Crystal  Space group  System  Theory  Result
cubic scandium rhodium telluride (ScRhTe)  No. 216  -  HSE06  computed Eg (direct) 0.979 eV
trigonal dititanium nitride  No. 164  shear strain of +2.4% between the [112̄0] and [11̄00] directions  MACE-MPA-0 (machine-learned potential)  lowest zone-center optical phonon frequency (negative if imaginary) 183.8 cm⁻¹